Calculated properties

LAK on r2SCAN geometries gives a Zn atom (neighbours O at 1.99, 2.00 and 2.03 Å; H at 1.73 Å; nearest metal Zn at 2.73 Å; 1.73 Å from the defect) at an O vacancy holding one H (charge +1; as H on metal; the missing O was bonded to 1 In, 1 Ga and 1 Zn; nearest metals In at 2.1 Å, Zn at 2.4 Å, Ga at 3.3 Å, In at 3.5 Å and Zn at 3.7 Å) in amorphous InGaZnO4 of low density (5.24 g/cm³) (remark: such values missed their lab check; a learned potential made the glass; includes a lasting rearrangement of the glass) a ⁶⁷Zn quadrupole coupling constant (C_Q) of 14.3 MHz and a quadrupolar asymmetry parameter ηQ of 0.86. r2SCAN on HSE06 geometries predicts that C on O's site next to Mg on Si's site in α-quartz SiO2 (P3221) (charge -1, spin 1/2, about C1 symmetry, nucleus: O with 2 Si at 1.59 to 1.63 Å, 2.87 Å from the atom with the most spin) has a ¹⁷O quadrupole coupling constant of -5.21 MHz and a N↑ − N↓ in the atom's Voronoi cell of 0.021 electrons. RPBE on rescaled r2SCAN geometries predicts that a free-standing 1.54 nm diameter [2-1-10] nanowire of WC (P-6m2) (52 atoms per repeat, as W26C26) (remark: functionals differ widely on its moments; its moments gain little, and may vanish with more k-points) has a highest atom-resolved magnetic moment of 0.08 Bohr magnetons, a min. on-site moment μ_min (negative if antiparallel to μ_max) of -0.06 Bohr magnetons and a net total of the atom-resolved magnetic moments (52-atom cell) of 0.14 Bohr magnetons. PBEsol on r2SCAN+rVV10 geometries predicts that SrSnO₃ with the perovskite structure ((111) film at +2% biaxial strain, space group P21/c, pseudocubic axes a ≤ b ≤ c) (remark: not checked against measurements) has a mean Born dynamical charge of oxygen in the a direction of -2.28 e, an average Born effective charge of O along the b axis of -2.28 e and a mean Born effective charge Z*cc of O of -2.27 e. HSE06-D3(BJ)//r2SCAN+rVV10 with a ωB97M-V cluster correction predicts that the etch step (*Ge)2GeCl2 → the surface without it + GeCl2(g) (GeCl2 leaving; once the site has reacted with 1 Cl2) on Si₀.₅Ge₀.₅(100)(2×1) with one Cl per dimer atom (at a site where one Ge atom starts bonded to Cl at 2.14, Cl at 2.25, Ge at 2.43, Ge at 2.53 Å, 1.22 nm² cell) (remark: r2SCAN+rVV10 missed its lab check on desorption; includes the strain of a crowded layer; one random arrangement of the alloy) has a ΔEr for forming the separated products of 0.96 eV and a reaction energy of the product desorption step of 0.38 eV. optB88-vdW//rev-vdW-DF2 gives the surface reaction NH₂_ads → NH_ads + H_ads on C54-type TiSi₂(131) terminated by both Si and Ti atoms (axis convention a < b < c) (remark: the same calculation in rev-vdW-DF2 missed its lab check) an intrinsic activation energy of the surface step, from the adsorbed reactant of 1.13 eV. scalar-relativistic MP2 predicts that a neutral Fe atom interacting with a neutral Sr atom in vacuum (lowest electronic state found, head-on collision, by centre-of-mass energy) (remark: not checked against measurements; far from CCSD(T), as second order isn't enough) has a minimum approach distance at an energy of 10 eV of 1.392 angstrom and a minimum approach distance at an energy of 30 eV of 1.228 angstrom. r2SCAN-D4//ωB97X-D3(BJ) gives the gas-phase dissociative ionization e⁻ + Zr(NH2)3(NMe2) → Zr(NH2)2(NMe2) + NH2⁺ + 2 e⁻ (remark: not checked against measurements) a thermochemical threshold Eth(0 K) of 15.08 eV. RPBE//r2SCAN+rVV10 predicts that the reaction Be (adatom) + In (top layer) → Be (top layer) + In (adatom) (an adatom's exchange into the top layer) on InN(101̄0) clean surface (1.61 nm² cell) (remark: not checked against measurements; a carrier lies partly on the slab's underside) has an activation energy barrier (Ea) of 0.79 eV and a reverse activation energy of 2.52 eV. scalar-relativistic r2SCAN gives a neutral Zn atom interacting with a neutral I atom in vacuum (lowest electronic state found, classical scattering by the repulsive part of the potential, Zn striking I at rest, by laboratory energy) (remark: not checked against measurements) a nuclear stopping power per unit atomic number density at 152 eV of 306 eV Å², a nuclear stopping power per unit atomic number density at 455 eV of 587 eV Å², a nuclear stopping power per unit atomic number density at 1515 eV of 1100 eV Å² and a nuclear stopping power per unit atomic number density at 4546 eV of 1730 eV Å². RPBE-D3//r2SCAN+rVV10 predicts that Ti(OMe)4 adsorbed on Si(100)-(2×1), with one H on each dimer atom (coverage 0.85 per nm², intact) (remark: not checked against measurements; counts from the monomer, though the vapour can be largely dimers) has an energy of adsorption, negative when adsorption is favorable of -0.53 eV. a collision-limit estimate on r2SCAN-D4//PBE0-D3(BJ) predicts that the gas-phase reaction [Bi(OSiMe3)3]2 → 2 Bi(OSiMe3)3 (remark: not checked against measurements; at the collision or kT/h limit) has an upper limit of log10 k∞ (k∞ in s⁻¹) at 300 °C of 13.1. ωB97M-V//ωB97X-D3(BJ) gives the gas-phase dissociation Rh(Me-amd)(CO)2⁺ → Rh(Me-amd)(CO) + CO⁺ (Me-amd: N,N'-dimethylacetamidinato) (remark: not checked against measurements) a 0 K dissociation energy of 9.07 eV. r²SCAN predicts that an O atom (bonded to 2 Ga and 1 Zn; 2.90 Å from the defect) at interstitial H (charge -1; as H on metal; nearest metals Ga at 1.6 Å, Zn at 2.1 Å, Zn at 3.0 Å, In at 3.2 Å and Zn at 3.3 Å) in amorphous oxide with a metal composition of In:Ga:Zn = 1:1:2 (remark: such values missed their lab check; a learned potential made the glass; usually not the lowest form at this charge; includes a lasting rearrangement of the glass) has a ¹⁷O C_Q of 4.51 MHz and a quadrupolar asymmetry parameter ηQ of 0.82. r2SCAN on r2SCAN+rVV10 geometries gives a Pca2_1 ZrO₂ (110) slab in vacuum (8 cation layers) (polar axis c, with 3 NH3 taken up on each face per 37 Å² cell) (remark: not checked against measurements; some molecules are loosely bound and turn easily; sensitive to the arrangement of H) a magnitude of the vacuum-level offset between the two faces of 0.01 eV. RPBE//rev-vdW-DF2 gives VCl3 (R-3) (remark: not checked against measurements; has imaginary modes; open d shells are described poorly without a U) a formation free energy at 200 °C including harmonic vibrational contributions, with solid V and Cl₂ gas at 1 bar as reference states of -0.878 eV per atom, a formation free energy at 300 °C including harmonic vibrational contributions, with solid V and Cl₂ gas at 1 bar as reference states of -0.818 eV per atom and a formation free energy at 400 °C including harmonic vibrational contributions, with solid V and Cl₂ gas at 1 bar as reference states of -0.760 eV per atom. DD-PBE0 on HSE06 geometries gives the vacancy–C complex (Va_{O}–C_{O}) in ordered Hf₀.₅Zr₀.₅O₂ (No. 7) (polar orthorhombic phase, Hf and Zr in alternate (001) planes, charge -1, spin 1/2, on the O site with 1 Hf and 2 Zr at a mean 2.11 Å and the O site with 2 Hf and 2 Zr at a mean 2.19 Å, about C1 symmetry, nucleus: O with 2 Zr at 2.06 to 2.13 Å and 1 Hf at 2.14 Å, 2.13 Å from the atom with the most spin) (remark: this charge is never the stable one) an a_iso(¹⁷O) of -6.32 MHz, a ¹⁷O anisotropic HFCC A_aniso (A∥ = A_iso + 2A_aniso) of -2.82 MHz, a ¹⁷O quadrupole coupling constant of 1.16 MHz and a N↑ − N↓ in the atom's Voronoi cell of 0.042 electrons. r2SCAN on HSE06 geometries gives C on the O site (C_{O}) in rutile stannic oxide (No. 136) (charge -1, spin 1/2, about C2v symmetry, nucleus: Sn with 6 O at 2.03 to 2.07 Å, 4.85 Å from the atom with the most spin, mean of 4 alike) a N↑ − N↓ in the atom's Voronoi cell of 0.001 electrons. B2GP-PLYP-D3(BJ)//ωB97X-D3(BJ) gives the gas-phase dissociative ionization e⁻ + CrCp2 → CrCp⁺ + Cp + 2 e⁻ (remark: not checked against measurements) a thermochemical threshold Eth(0 K) of 10.27 eV. scalar-relativistic Hartree-Fock predicts that an isolated pair of neutral O and Sb atoms (lowest electronic state found, head-on collision, by centre-of-mass energy) (remark: not checked against measurements) has a minimum approach distance at an energy of 1 eV of 1.579 angstrom, a minimum approach distance at an energy of 3 eV of 1.491 angstrom, a minimum approach distance at an energy of 10 eV of 1.345 angstrom, a minimum approach distance at an energy of 30 eV of 1.169 angstrom, a minimum approach distance at an energy of 100 eV of 0.927 angstrom and a minimum approach distance at an energy of 300 eV of 0.688 angstrom. ωB97X-D3(BJ) predicts that gaseous MgBr⁻ (singlet, anion of: magnesium monobromide) has a vibrational zero-point energy of 0.015 eV and a vibrational constant ωe of 246 cm-1. dielectric-dependent r2SCAN hybrid on r2SCAN geometries predicts that the 90° Shockley partial in AlP (F-43m) (Burgers vector 1/6⟨112⟩, line along ⟨110⟩, glide plane (111), core structure: glide set, with the single-period reconstruction, dipole array with cores 19 Å apart) (remark: the same calculation in HSE06 missed its lab check; the cell has little or no gap, so it may not be converged) has an energy of the highest occupied state above the bulk valence band maximum, taken over both cores, for a bulk band gap of 2.58 eV of 1.27 eV and a lowest unoccupied state above the bulk valence band maximum, over both dislocation cores, for a bulk band gap of 2.58 eV of 1.80 eV. PBEsol predicts that a 2-atom Pt cluster on Al(111) (lowest form found, unreacted with the surface) (remark: the same calculation in r2SCAN+rVV10 missed its lab check; the program warned about an electronic state) has a mean adsorption energy per atom relative to free atoms (positive = exothermic) of 6.84 eV. transition-state theory on HSE06-D3(BJ) on r2SCAN+rVV10 geometries predicts that a single selenium atom on a suspended graphene membrane with one carbon atom missing (remark: not checked against measurements; only between two bound sites, not for getting free; rough, by a factor of ten or more; no tunnelling) has a log10 of the hopping rate in 1/s over the barrier through the sheet, from the landing position at 25 °C of -55.3 and a log10 of the hopping rate in 1/s over the barrier through the sheet, from the landing position at 400 °C of -17.5. B2GP-PLYP-D3(BJ)//ωB97X-D3(BJ) predicts that the gas-phase dissociative electron attachment e⁻ + FeI(CO)2 → Fe(CO)2 + I⁻ (remark: not checked against measurements; spin-contaminated) has a thermochemical threshold Eth(0 K) of -0.47 eV. r2SCAN+rVV10 gives Co_5 cluster on the clean Ti-terminated TiN(111) surface (lowest form found, unreacted with the surface) (remark: this method missed its lab check; the slab's magnetism may be an artefact) an Eb/n relative to isolated adatoms (positive = attractive) of 0.37 eV, an energy required to detach a single atom from the cluster onto the bare surface as an isolated adatom of 0.54 eV, a mean adsorption energy per atom relative to free atoms (positive = exothermic) of 4.54 eV and a dissociation energy into adsorbed 3-atom and 2-atom clusters of 0.77 eV. HSE06 gives a vacancy of O next to a vacancy of O in rutile GeO2 (P42/mnm) (in its lowest form at each charge) (remark: the supercell may bias an open shell's anisotropy; not checked against measurements) an ε(+2/+1) − E_VBM at ΔV/V = +1.5% (hydrostatic) of 2.965 eV, a defect level E(+2/+1) − Ev, (001) biaxial strain of +2% of 2.953 eV and a (+2/+1) charge transition level above the VBM at +1% strain under uniaxial stress along [100] of 3.031 eV. PBEsol (partly with r2SCAN force constants) + T-matrix and Boltzmann transport gives Bi on the Si site (Bi_{Si}) in 4H-silicon carbide (4H polytype, hexagonal (h) Si site, charge +1, no free-carrier scattering, 1e20 defects/cm³, 300 K, relaxation-time approximation) (remark: the same calculation in r2SCAN missed its lab check on dopants that give free carriers; the defect's scattering is probably a little low; from a small supercell, whose images affect the defect strongly) a frequency at which the cumulative κL reaches 50% of its total of 6.4 THz and a cutoff phonon mean free path for 50% accumulation of κ_lat of 75 nm. scalar-relativistic LDA predicts that a neutral Ag atom interacting with a neutral Hf atom in vacuum (lowest electronic state found, relative to the separate atoms) (remark: not checked against measurements) has an interaction energy at a separation of 0.9 Å of 385.9 eV and an interaction energy at a separation of 1 Å of 234.4 eV. ωB97M-V//ωB97X-D3(BJ) predicts that gaseous SiEtCl (name: chloro(ethyl)silicon) has a ground state multiplicity M of 1. transition-state theory on ωB97M-V//PBE0-D3(BJ) predicts that the gas-phase reaction Ir(MeCp)(CO)2 + H2 → IrH(CO)2 + MeCpH (remark: not checked against measurements; the saddle lies below the separated products; oxidative addition wasn't searched) has a lg(k′/s⁻¹) at 200 °C and 100 Pa coreactant partial pressure, pseudo-first-order of -14.5, a lg(k′/s⁻¹) at 300 °C and 100 Pa coreactant partial pressure, pseudo-first-order of -11.3 and a lg(k′/s⁻¹) at 400 °C and 100 Pa coreactant partial pressure, pseudo-first-order of -9.1. transition-state theory on r2SCAN-D4//PBE0-D3(BJ) gives the gas-phase reaction MoF6 + NH3 → MoF5(NH2) + HF (remark: not checked against measurements; the barrier from the reactants' complex may be much higher) a lg(k′/s⁻¹) at 200 °C and 100 Pa coreactant partial pressure, pseudo-first-order of -4.7, a lg(k′/s⁻¹) at 300 °C and 100 Pa coreactant partial pressure, pseudo-first-order of -3.4 and a lg(k′/s⁻¹) at 400 °C and 100 Pa coreactant partial pressure, pseudo-first-order of -2.4.